Calculated properties

1. 3R-molybdenum(IV) sulfide (space group R3m, No. 160), tungsten interstitial (W_i): HSE06 dNN(W–S) at q = +2 2.33 Å, dNN(W–S) at q = +1 2.33 Å, dNN(W–S) at q = 0 2.31 Å
2. CdI2-type hafnium disulphide, tungsten on the hafnium site (W_Hf): HSE06 dNN(W–S) at q = +2 2.29 Å, Δr(W) from the lattice site, q = +2 0.29 Å, dNN(W–S) at q = +1 2.29 Å, Δr(W) from the lattice site, q = +1 0.14 Å, dNN(W–S) at q = 0 2.45 Å, Δr(W) from the lattice site, q = 0 0.00 Å
3. wurtzite cadmium(II) sulfide (space group P6_3mc, No. 186), tungsten interstitial (W_i): HSE06 dNN(W–S) at q = +3 2.56 Å, dNN(W–S) at q = +1 2.33 Å